DFT results

We ran r²SCAN+rVV10 on Hg2NpO4 (mercury neptunium oxide) in P-1, #2 and found that its d_interlayer (bulk) is 3.66 Å and its d_min (interlayer, atom to atom) is 2.78 Å.
We ran DFT-r2SCAN on the (001) surface of PrSc3(BO3)4 in C2/c (ending in 2 O over Sc, from the bulk band edges) (remark: 4f levels left out) and found that its ionization potential (IP) is 7.18 eV.
When Cl(O) in InSiO3 in P-31m, #162 is calculated with r²SCAN with HSE06 band edges, the unpaired-spin count for q = +1 is 0.00, the unpaired-spin count for q = 0 is 1 and the unpaired-spin count for q = -1 is 0.00.
When the (100) surface of Ba3Mo2O7 in I4/mmm (ending in Ba3Mo2O7 over Ba3Mo2O7) is calculated with r²SCAN+U, the γ_surf is 0.97 J/m².
When V(P) in Be2Sn2As3P in C2, #5 is calculated with r²SCAN with HSE06 band edges, the zero-phonon line (ZPL) for hole capture at q = -1 is 0.82 eV, the relaxation energy for hole capture in charge state -1 is 0.18 eV, the average phonon energy for hole capture in charge state -1 is 23 meV, the lower limit on the Huang–Rhys factor for hole capture by a center of charge -1 is 7.7, the classical hole capture barrier (q = -1) is 0.58 eV and the luminescence band maximum for radiative capture of a hole by the defect with charge -1 is 0.64 eV.
We ran r²SCAN+rVV10 with HSE06 band edges on N(Se) in AgBi2Se3Cl in P21/m, #11 (site 2e at 0.05 0.25 0.15) and found that its (0/1−) acceptor level above the valence band is 0.00 eV and its (0/1−) acceptor level below the conduction band is 1.10 eV.
When a (10-1) slab of Mg5CdO6 (magnesium cadmium oxide) in C2/m, #12 (outermost layer O, subsurface Mg5CdO4, from the bulk band edges) is calculated with DFT-HSE06, the ionization potential (IP) is 5.55 eV.
When a (110) slab of AgHg2AlTe4 (silver mercury aluminum telluride) in I-42m, #121 (outermost layer Te, subsurface 2 Hg, from the bulk band edges) is calculated with DFT-HSE06, the electron affinity is 4.58 eV.
When Sr2FeSbO6(110) surface in I4/m, #87 (outermost layer Sr2O2, subsurface O, from the bulk band edges) is calculated with r²SCAN+U, the electron affinity is 1.56 eV.
We ran r²SCAN+rVV10 with HSE06 band edges on a vanadium atom occupying a zinc lattice site in Cu2ZnGeTe3S in Cm, #8 and found that its (1+/0) donor level above the valence band is 0.27 eV and its (1+/0) donor level below the conduction band is 0.22 eV.
When a (100) slab of Sc3Co2Si4 (scandium cobalt silicide) in C2/m, #12 (outermost layer half a layer of Sc, subsurface Si) is calculated with DFT-r2SCAN, the work function Φ is 3.48 eV.
We ran DFT-r2SCAN on a neutral P vacancy in CaCuP2O7 in P21/c (site 4e at 0.33 0.2 0.01, P-rich) and found that its formation energy of the unrelaxed defect is 15.82 eV and its change in total magnetization is 1 μ_B.